Crystal & Space group & Method & Remark & Result \\
\hline
ReTb₃B₇ & Cmcm, no. 63 & DFT (r2SCAN) & metallic, and in good metals electrons carry most of the heat & electronic thermal conductivity by Wiedemann Franz at 300 K 5.1 W/(m K); bulk over shear modulus 1.23; longitudinal sound speed 6.27 km/s; transverse sound speed 3.91 km/s; mean sound speed 4.31 km/s; Debye temperature 561 K; minimum lattice thermal conductivity 1.5 W/(m K) \\
Mo₄NbTi & Cmmm, no. 65 & DFT (r2SCAN) & metallic, and in good metals electrons carry most of the heat & electronic thermal conductivity by Wiedemann Franz at 300 K 110 W/(m K); bulk over shear modulus 2.23; longitudinal sound speed 6.26 km/s; transverse sound speed 3.32 km/s; mean sound speed 3.71 km/s; Debye temperature 438 K; minimum lattice thermal conductivity 1.1 W/(m K) \\
AgPdSr₂N & P4/mmm, no. 123 & DFT (r2SCAN) & metallic, and in good metals electrons carry most of the heat & electronic thermal conductivity by Wiedemann Franz at 300 K 28 W/(m K); bulk over shear modulus 2.06; longitudinal sound speed 4.15 km/s; transverse sound speed 2.25 km/s; mean sound speed 2.51 km/s; Debye temperature 265 K; minimum lattice thermal conductivity 0.60 W/(m K) \\
Ni₂Y₃Ge₃ & Cmcm, no. 63 & DFT (r2SCAN) & metallic, and in good metals electrons carry most of the heat & electronic thermal conductivity by Wiedemann Franz at 300 K 16 W/(m K); bulk over shear modulus 1.53; longitudinal sound speed 5.38 km/s; transverse sound speed 3.18 km/s; mean sound speed 3.52 km/s; Debye temperature 393 K; minimum lattice thermal conductivity 0.92 W/(m K) \\
TaBaO₃ & Pm3̄m, no. 221 & DFT (r2SCAN) & metallic, and in good metals electrons carry most of the heat & electronic thermal conductivity by Wiedemann Franz at 300 K 73 W/(m K); bulk over shear modulus 1.96; longitudinal sound speed 6.09 km/s; transverse sound speed 3.36 km/s; mean sound speed 3.74 km/s; Debye temperature 466 K; minimum lattice thermal conductivity 1.2 W/(m K) \\
Pt7In & Fm-3m & DFT (r2SCAN) & metallic, and in good metals electrons carry most of the heat & electronic thermal conductivity by Wiedemann Franz at 300 K 47 W/(m K); bulk over shear modulus 4.41; longitudinal sound speed 4.03 km/s; transverse sound speed 1.68 km/s; mean sound speed 1.90 km/s; Debye temperature 226 K; minimum lattice thermal conductivity 0.66 W/(m K) \\
Sn₂Gd & Cmcm, no. 63 & DFT (r2SCAN) & metallic, and in good metals electrons carry most of the heat & electronic thermal conductivity by Wiedemann Franz at 300 K (PBEsol) 26 W/(m K); bulk over shear modulus 1.51; longitudinal sound speed 3.75 km/s; transverse sound speed 2.22 km/s; mean sound speed 2.46 km/s; Debye temperature 245 K; minimum lattice thermal conductivity 0.51 W/(m K) \\
ZnAu₇ & Fm3̄m, no. 225 & DFT (r2SCAN) & metallic, and in good metals electrons carry most of the heat & electronic thermal conductivity by Wiedemann Franz at 300 K 56 W/(m K); bulk over shear modulus 9.58; longitudinal sound speed 3.12 km/s; transverse sound speed 0.94 km/s; mean sound speed 1.07 km/s; Debye temperature 124 K; minimum lattice thermal conductivity 0.42 W/(m K) \\
In₂NiCa & Cmcm, no. 63 & DFT (r2SCAN) & metallic, and in good metals electrons carry most of the heat & electronic thermal conductivity by Wiedemann Franz at 300 K 49 W/(m K); bulk over shear modulus 1.83; longitudinal sound speed 4.15 km/s; transverse sound speed 2.33 km/s; mean sound speed 2.59 km/s; Debye temperature 278 K; minimum lattice thermal conductivity 0.64 W/(m K) \\
Ti₂CO & R3m, no. 160 & DFT (r2SCAN) & metallic, and in good metals electrons carry most of the heat & electronic thermal conductivity by Wiedemann Franz at 300 K (PBEsol) 24 W/(m K); bulk over shear modulus 1.60; longitudinal sound speed 9.23 km/s; transverse sound speed 5.39 km/s; mean sound speed 5.97 km/s; Debye temperature 825 K; minimum lattice thermal conductivity 2.4 W/(m K) \\
Ga₆La₂Sr & P6/mmm, no. 191 & DFT (r2SCAN) & metallic, and in good metals electrons carry most of the heat & electronic thermal conductivity by Wiedemann Franz at 300 K 8.4 W/(m K); bulk over shear modulus 1.27; longitudinal sound speed 4.71 km/s; transverse sound speed 2.92 km/s; mean sound speed 3.22 km/s; Debye temperature 330 K; minimum lattice thermal conductivity 0.70 W/(m K) \\
TaZr₅Si₄ & P4/m, no. 83 & DFT (r2SCAN) & metallic, and in good metals electrons carry most of the heat & electronic thermal conductivity by Wiedemann Franz at 300 K 31 W/(m K); bulk over shear modulus 1.45; longitudinal sound speed 6.48 km/s; transverse sound speed 3.88 km/s; mean sound speed 4.30 km/s; Debye temperature 486 K; minimum lattice thermal conductivity 1.1 W/(m K) \\
V3Co & Pm-3n & DFT (r2SCAN) & metallic, and in good metals electrons carry most of the heat & electronic thermal conductivity by Wiedemann Franz at 300 K 31 W/(m K); bulk over shear modulus 1.90; longitudinal sound speed 7.37 km/s; transverse sound speed 4.10 km/s; mean sound speed 4.56 km/s; Debye temperature 589 K; minimum lattice thermal conductivity 1.6 W/(m K) \\
Rh2TiSn & I4/mmm & DFT (r2SCAN) & metallic, and in good metals electrons carry most of the heat & electronic thermal conductivity by Wiedemann Franz at 300 K (PBEsol) 17 W/(m K); bulk over shear modulus 2.62; longitudinal sound speed 5.54 km/s; transverse sound speed 2.79 km/s; mean sound speed 3.13 km/s; Debye temperature 373 K; minimum lattice thermal conductivity 0.99 W/(m K) \\
Au₃Rh₂Y₃ & P6̄2m, no. 189 & DFT (r2SCAN) & metallic, and in good metals electrons carry most of the heat & electronic thermal conductivity by Wiedemann Franz at 300 K 25 W/(m K); bulk over shear modulus 2.95; longitudinal sound speed 3.86 km/s; transverse sound speed 1.87 km/s; mean sound speed 2.10 km/s; Debye temperature 228 K; minimum lattice thermal conductivity 0.56 W/(m K) \\
GaZn₂Rh₄Hf & P4/mmm, no. 123 & DFT (r2SCAN) & metallic, and in good metals electrons carry most of the heat & electronic thermal conductivity by Wiedemann Franz at 300 K 94 W/(m K); bulk over shear modulus 2.28; longitudinal sound speed 5.28 km/s; transverse sound speed 2.78 km/s; mean sound speed 3.11 km/s; Debye temperature 382 K; minimum lattice thermal conductivity 1.0 W/(m K) \\
GaTa₄C₂As & P6̄m2, no. 187 & DFT (r2SCAN) & metallic, and in good metals electrons carry most of the heat & electronic thermal conductivity by Wiedemann Franz at 300 K 38 W/(m K); bulk over shear modulus 1.72; longitudinal sound speed 5.43 km/s; transverse sound speed 3.11 km/s; mean sound speed 3.45 km/s; Debye temperature 424 K; minimum lattice thermal conductivity 1.1 W/(m K) \\
GaRh₄Mg₂Si & P4/mmm, no. 123 & DFT (r2SCAN) & metallic, and in good metals electrons carry most of the heat & electronic thermal conductivity by Wiedemann Franz at 300 K 190 W/(m K); bulk over shear modulus 1.91; longitudinal sound speed 6.08 km/s; transverse sound speed 3.38 km/s; mean sound speed 3.76 km/s; Debye temperature 470 K; minimum lattice thermal conductivity 1.3 W/(m K) \\
ZnLa₂O₂ & I4/mmm, no. 139 & DFT (r2SCAN) & metallic, and in good metals electrons carry most of the heat & electronic thermal conductivity by Wiedemann Franz at 300 K 11 W/(m K); bulk over shear modulus 2.60; longitudinal sound speed 3.90 km/s; transverse sound speed 1.96 km/s; mean sound speed 2.20 km/s; Debye temperature 234 K; minimum lattice thermal conductivity 0.56 W/(m K) \\
Zn₃PdRh₂Zr₃ & P6̄2m, no. 189 & DFT (r2SCAN) & metallic, and in good metals electrons carry most of the heat & electronic thermal conductivity by Wiedemann Franz at 300 K 11 W/(m K); bulk over shear modulus 3.47; longitudinal sound speed 4.90 km/s; transverse sound speed 2.24 km/s; mean sound speed 2.52 km/s; Debye temperature 292 K; minimum lattice thermal conductivity 0.79 W/(m K) \\
AuMgBa & P4/nmm, no. 129 & DFT (r2SCAN) & metallic, and in good metals electrons carry most of the heat & electronic thermal conductivity by Wiedemann Franz at 300 K 24 W/(m K); bulk over shear modulus 2.06; longitudinal sound speed 2.16 km/s; transverse sound speed 1.17 km/s; mean sound speed 1.31 km/s; Debye temperature 125 K; minimum lattice thermal conductivity 0.26 W/(m K) \\
Ru₂YSrSi₂ & P4mm, no. 99 & DFT (r2SCAN) & metallic, and in good metals electrons carry most of the heat & electronic thermal conductivity by Wiedemann Franz at 300 K (PBEsol) 12 W/(m K); bulk over shear modulus 1.33; longitudinal sound speed 4.47 km/s; transverse sound speed 2.74 km/s; mean sound speed 3.02 km/s; Debye temperature 324 K; minimum lattice thermal conductivity 0.72 W/(m K) \\
In₅Y₃ & Cmcm, no. 63 & DFT (r2SCAN) & metallic, and in good metals electrons carry most of the heat & electronic thermal conductivity by Wiedemann Franz at 300 K 16 W/(m K); bulk over shear modulus 2.30; longitudinal sound speed 3.84 km/s; transverse sound speed 2.02 km/s; mean sound speed 2.25 km/s; Debye temperature 227 K; minimum lattice thermal conductivity 0.50 W/(m K) \\
Rh₆MoW & P6̄m2, no. 187 & DFT (r2SCAN) & metallic, and in good metals electrons carry most of the heat & electronic thermal conductivity by Wiedemann Franz at 300 K 35 W/(m K); bulk over shear modulus 2.09; longitudinal sound speed 6.13 km/s; transverse sound speed 3.31 km/s; mean sound speed 3.70 km/s; Debye temperature 456 K; minimum lattice thermal conductivity 1.2 W/(m K) \\